DFT results

Calculations on a neutral Pt vacancy in Mg2PtPd [Cmmm] (32-atom cell) with r2SCAN yield a mean radial displacement of the defect's first coordination shell (positive outward) of -0.009 Å and a maximum host-atom displacement of 0.046 Å.
With PBEsol, we obtain for monoclinic Cs₂Al₂P₂S [C2/m] an electron effective mass m* of 0.40 m0.
With r²SCAN+rVV10, we obtain for a rhombohedral MgCoO₃(0001) slab [R3̄] (18.0 Å film) a magnetic moment per atom of 0.20 μB per atom.
Calculations on a B atom occupying a C lattice site (B_C) (5-fold site) in rhombohedral Ti₂Al₂Hf₂C₅ [R3̄m] (1 in 15) with PBEsol yield a density of states within about 0.4 eV of the Fermi energy of 0.192 states/eV per atom.
With r2SCAN, we obtain for the (10-10) surface of CuAuO2 [P63/mmc] (12.9 Å film) an average nearest-neighbor distance of 1.980 Å, a film thickness measured between the outermost atomic centers of 11.94 Å and a shortest interatomic contact of 1.923 Å.
Calculations on the (110) surface of Ru2RhAl3 [P4/mmm] (4.2 Å film) with WC (remark: doubtful: it includes the strain energy of another functional's geometry) yield an E_surf of 2.69 J m⁻².
As measured, undoped AgGaO2 (α, R-3m) has a band gap of 2.4 eV. Calculations on a Hf atom occupying a Ga lattice site (Hf_Ga) in alpha-AgGaO₂ [R3̄m] (25% Hf) with HSE06 yield a calculated max. energy gap near EF of 1.746 eV and a calculated energy gap between occupied and unoccupied states of 0.000 eV.
With HSE06, we obtain for a Sn atom occupying a Sb lattice site (Sn_Sb) in monoclinic ordered In₀.₅Al₀.₅P₀.₅Sb₀.₅ [Cc] (1 in 8) (remark: doubtful: a hybrid seldom loses a moment, so this one has probably kept a false state from its start) a calculated max. energy gap near EF of 1.315 eV, a calculated energy gap between occupied and unoccupied states of 0.000 eV, a M_tot per cell of 0.000 μB and a maximum atom-resolved spin moment of 0.045 μB.
Calculations on a neutral W antisite on the Y site (W_Y) in orthorhombic YWO₄ [Cmmm] (24-atom cell) with HSE06 yield a density of states within about 0.4 eV of the Fermi energy of 0.257 states/eV per atom.
Calculations on tetragonal Sn₃Te [P4/mmm] with SCAN+rVV10 yield a density of states within about 0.4 eV of the Fermi energy of 0.441 states/eV per atom.
Calculations on monoclinic InGa₅TeSe₅ [Cm] with HSE06+D3 yield a cell length a of 16.91 Å, a b-axis length of 3.858 Å, a lattice constant c of 12.22 Å, a ρ of 5.062 g/cm3, an average nearest-neighbor distance of 2.485 Å and a ∠(a, c) of the conventional cell of 125.8 °.
Calculations on a (010) film of Sr2Ag2Ge (about 12 Å thick (on the ordered crystal's own axes)) with mBEEF yield an electron work function of 3.09 eV.
With HSE06, we obtain for tetragonal La₃Ti₂N₆ [I4/mmm] a calculated E_gap of 0.00 eV.
With PBEsol, we obtain for the neutral Au self-interstitial (Auᵢ) in orthorhombic MnAu₁₄Ge [Amm2] (32-atom cell) a density of states within about 0.4 eV of the Fermi energy of 0.355 states/eV per atom, a spin polarisation near the Fermi level of -9.07 %, a M_tot per cell of 7.726 μB and a maximum atom-resolved spin moment of 3.702 μB.
With PBEsol+DMFT, we obtain for Fe2RhAu [P4/mmm] a largest local d moment surviving at long times in the paramagnet of 2.565 μB and a max. d-shell μ_inst of 2.791 μB.
Calculations on the (100) surface of Ni2AuIn2 [P4/mbm] (10.3 Å film) with HSE06 (remark: doubtful: it includes the strain energy of another functional's geometry) yield an E_surf of 1.40 J m⁻².
With r2SCAN, we obtain for a cubic Pd₃Cu(311) slab [Pm3̄m] (11.5 Å film) an average nearest-neighbor distance of 2.636 Å, a film thickness measured between the outermost atomic centers of 10.32 Å and a shortest interatomic contact of 2.571 Å.
Calculations on a monoclinic La₆C₂N(010) slab [C2/m] (7.3 Å film) with PBEsol yield an electron work function of 2.47 eV.
Calculations on a neutral vacancy on the Nb sublattice (V_Nb) in orthorhombic Na₃NbS₂Se₂ [Fmm2] (32-atom cell) with HSE06 yield a mean radial displacement of the defect's first coordination shell (positive outward) of -0.542 Å and a maximum host-atom displacement of 2.132 Å.
Calculations on the (110) surface of TaPdZn2 [P4/mmm] (8.1 Å film) with HSE12 yield a density of states within about 0.2 eV of the Fermi energy of 0.412 states/eV per atom.
Calculations on trigonal In₅GaSe₆ [P3m1] with r²SCAN+D3(BJ) yield a cell length a of 3.976 Å and a lattice constant c of 25.13 Å.
Calculations on a hexagonal LuRhSn(101̄0) slab [P6̄2m] (19.5 Å film) with HSE06 yield an electron work function of 3.89 eV.
Calculations on a neutral Mg vacancy in MgLaScIn [F-43m] (32-atom cell) with HSE12 yield a density of states within about 0.4 eV of the Fermi energy of 0.529 states/eV per atom.
Calculations on a trigonal WTiSi₂C₄(112̄0) slab [P3m1] (6.3 Å film) with PBEsol yield an E_surf of 2.25 J m⁻².